DFT results

- FeB-type MnB (Pnma), (001) surface, 4.1 Å film: r2SCAN meta-GGA net magnetic moment μ 1.46 μB per atom
- titanium germanide (Ti₅Ge₃) (#193), Ti-site Mg (Mg_Ti) (8-fold site), substitution level 1/20: DFT (PBEsol) unit-cell parameter a 7.500 Å, c-axis lattice parameter 5.177 Å, average of the 8 shortest interatomic distances from the doping site 2.671 Å, per-atom volume change ΔV/V0 0.591 %